DFT results

1. LaRh₆In₅ [Cmmm]: r2SCAN meta-GGA permittivity at 633 nm (ε1) 4.3, permittivity at 633 nm (ε2) 21
2. SrCuP [P6₃/mmc]: r2SCAN meta-GGA states at the Fermi level per eV per atom of its element (Sr 4d) 0.089, states at the Fermi level per eV per atom of its element (Cu 3d) 0.008, states at the Fermi level per eV per atom of its element (P 3p) 0.023
3. antiperovskite Sr3SnO [Pm-3m]: HSE06 hybrid DFT computed least direct gap 0.16 eV, computed band gap with spin-orbit coupling 0.00 eV
4. Ti₄Rh₃Pd₂ [C2/m]: r2SCAN meta-GGA reflectance (450 nm) 54 %, reflectance (550 nm) 53 %, reflectance (633 nm) 52 %, reflectance (650 nm) 52 %